DFT results

Formula	Symmetry	Functional	L* (CIELAB colour)	a*	Colour coordinate b*	C*
hexagonal Cu3Ta2Ge	P6_3/mmc	r²SCAN	76	3	3	5
tetragonal ZnPd3Ca4	I4/mcm	r²SCAN	80	1	11	11
rhombohedral AlW3V8	R3m	r²SCAN	82	-2	3	3
Ba2Pt4Ga3Bi	P-4m2	r²SCAN	83	-2	14	14